Calculated properties

We ran r²SCAN+rVV10 on C26H34Cl4NOPPd [No. 1] and found that its mean Bader charge (N) is -1.22 e, its mean Bader charge (H) is 0.04 e, its mean Bader charge (Pd) is 0.53 e, its mean Bader charge (C) is 0.01 e, its mean Bader charge (P) is 1.66 e and its mean Bader charge (O) is -1.12 e.

We ran r2SCAN meta-GGA on WMoMn4 [No. 216] and found that its mean Bader charge (W) is -0.08 e, its mean Bader charge (Mo) is 0.19 e and its mean Bader charge (Mn) is -0.03 e.

We ran r2SCAN meta-GGA on Sc5AsS5 [No. 12] and found that its mean Bader charge (Sc) is 1.74 e, its mean Bader charge (As) is -1.76 e and its mean Bader charge (S) is -1.39 e.

We ran r2SCAN meta-GGA on CaIn2Sn6 [No. 12] and found that its mean Bader charge (Ca) is 1.36 e, its mean Bader charge (In) is 0.02 e and its mean Bader charge (Sn) is -0.23 e.

We ran r²SCAN+U on Ba5Pu2O12 [No. 2] and found that its mean Bader charge (Ba) is 1.61 e, its mean Bader charge (Pu) is 2.72 e and its mean Bader charge (O) is -1.12 e.

We ran r2SCAN meta-GGA on Li3Ca2IrO6 [No. 12] and found that its mean Bader charge (Li) is 0.90 e, its mean Bader charge (Ca) is 1.55 e, its mean Bader charge (Ir) is 1.90 e and its mean Bader charge (O) is -1.28 e.

When Sc4Os7Ge6 [No. 229] is calculated with r2SCAN meta-GGA, the mean Bader charge (Sc) is 1.64 e, the mean Bader charge (Os) is -0.78 e and the mean Bader charge (Ge) is -0.18 e.

We ran r²SCAN+U on Bi2CuF11 [No. 2] and found that its mean Bader charge (Bi) is 2.81 e, its mean Bader charge (Cu) is 1.53 e and its mean Bader charge (F) is -0.65 e.

We ran r2SCAN meta-GGA on SrIrTeO6 [P-31c] and found that its mean Bader charge (Sr) is 1.72 e, its mean Bader charge (Ir) is 1.82 e, its mean Bader charge (Te) is 3.29 e and its mean Bader charge (O) is -1.14 e.

When TlCu6O8Br [No. 225] is calculated with r2SCAN meta-GGA, the mean Bader charge (Tl) is 1.69 e, the mean Bader charge (Cu) is 1.20 e, the mean Bader charge (Br) is -0.70 e and the mean Bader charge (O) is -1.03 e.

When Na3Sb(BO3)(PO4) [No. 11] is calculated with r2SCAN meta-GGA, the mean Bader charge (Na) is 0.90 e, the mean Bader charge (Sb) is 2.01 e, the mean Bader charge (B) is 2.39 e, the mean Bader charge (P) is 3.86 e and the mean Bader charge (O) is -1.56 e.

When Ta3V3Ir2 [R32] is calculated with r2SCAN meta-GGA, the mean Bader charge (Ta) is 0.75 e, the mean Bader charge (V) is 0.84 e and the mean Bader charge (Ir) is -2.37 e.

We ran r2SCAN meta-GGA on Ca4Pd2N [No. 139] and found that its mean Bader charge (Ca) is 1.36 e, its mean Bader charge (Pd) is -1.72 e and its mean Bader charge (N) is -1.98 e.

We ran r2SCAN meta-GGA on MgPd2Pt [No. 225] and found that its mean Bader charge (Mg) is 1.62 e, its mean Bader charge (Pd) is -0.51 e and its mean Bader charge (Pt) is -0.61 e.

When TiCl3 [C2/m] is calculated with r²SCAN+U+rVV10, the mean Bader charge (Ti) is 1.92 e and the mean Bader charge (Cl) is -0.64 e.

We ran r2SCAN meta-GGA on SrPd2Sb2 [No. 11] and found that its mean Bader charge (Sr) is 1.44 e, its mean Bader charge (Pd) is -0.66 e and its mean Bader charge (Sb) is -0.06 e.

When MgNiPdIn [F-43m] is calculated with r2SCAN meta-GGA, the mean Bader charge (Mg) is 1.60 e, the mean Bader charge (Ni) is -0.65 e, the mean Bader charge (Pd) is -1.18 e and the mean Bader charge (In) is 0.24 e.

We ran r2SCAN meta-GGA on Al(SO4)F [No. 15] and found that its mean Bader charge (Al) is 2.64 e, its mean Bader charge (S) is 4.17 e, its mean Bader charge (O) is -1.48 e and its mean Bader charge (F) is -0.89 e.

When VNiB3 [No. 63] is calculated with r2SCAN meta-GGA, the mean Bader charge (V) is 1.32 e, the mean Bader charge (Ni) is 0.26 e and the mean Bader charge (B) is -0.53 e.

We ran r2SCAN meta-GGA on Ba8Sn2Bi [No. 12] and found that its mean Bader charge (Ba) is 0.82 e, its mean Bader charge (Sn) is -2.27 e and its mean Bader charge (Bi) is -2.05 e.

When TlTaSBr4 [No. 5] is calculated with r²SCAN+rVV10, the mean Bader charge (Tl) is 0.76 e, the mean Bader charge (Ta) is 2.21 e, the mean Bader charge (S) is -0.81 e and the mean Bader charge (Br) is -0.54 e.

We ran r2SCAN meta-GGA on MgRhPd14 [No. 38] and found that its mean Bader charge (Mg) is 1.62 e, its mean Bader charge (Rh) is -0.15 e and its mean Bader charge (Pd) is -0.11 e.

We ran r2SCAN meta-GGA on Zr6Ir2N [No. 14] and found that its mean Bader charge (Zr) is 1.29 e, its mean Bader charge (Ir) is -2.88 e and its mean Bader charge (N) is -1.95 e.

We ran r²SCAN+U on BaMn2Ru4O11 [C2/c] and found that its mean Bader charge (Ba) is 1.62 e, its mean Bader charge (Mn) is 1.68 e, its mean Bader charge (Ru) is 1.75 e and its mean Bader charge (O) is -1.09 e.

We ran r2SCAN meta-GGA on ThCdAsN [No. 166] and found that its mean Bader charge (Th) is 2.35 e, its mean Bader charge (Cd) is 0.51 e, its mean Bader charge (As) is -1.10 e and its mean Bader charge (N) is -1.75 e.

When Sc2Ni3Al5 [No. 36] is calculated with r2SCAN meta-GGA, the mean Bader charge (Sc) is 1.51 e, the mean Bader charge (Ni) is -2.99 e and the mean Bader charge (Al) is 1.19 e.

When Ca2Pd6P3 [No. 189] is calculated with r2SCAN meta-GGA, the mean Bader charge (Ca) is 1.44 e, the mean Bader charge (Pd) is -0.28 e and the mean Bader charge (P) is -0.41 e.

When MnRh4Zn2Ge [No. 123] is calculated with r2SCAN meta-GGA, the mean Bader charge (Mn) is 0.88 e, the mean Bader charge (Rh) is -0.57 e, the mean Bader charge (Zn) is 0.47 e and the mean Bader charge (Ge) is 0.46 e.

We ran r2SCAN meta-GGA on SrMg3Zn2 [No. 12] and found that its mean Bader charge (Sr) is 1.34 e, its mean Bader charge (Mg) is 1.14 e and its mean Bader charge (Zn) is -2.38 e.

We ran r2SCAN meta-GGA on La6YAl [No. 123] and found that its mean Bader charge (La) is 0.25 e, its mean Bader charge (Y) is 0.05 e and its mean Bader charge (Al) is -1.53 e.

We ran r2SCAN meta-GGA on Ca6Si2O [No. 225] and found that its mean Bader charge (Ca) is 1.28 e, its mean Bader charge (Si) is -2.59 e and its mean Bader charge (O) is -1.55 e.

When Ca4BiNTe [Cmcm] is calculated with r²SCAN+rVV10, the mean Bader charge (Ca) is 1.40 e, the mean Bader charge (Bi) is -2.01 e, the mean Bader charge (N) is -2.04 e and the mean Bader charge (Te) is -1.57 e.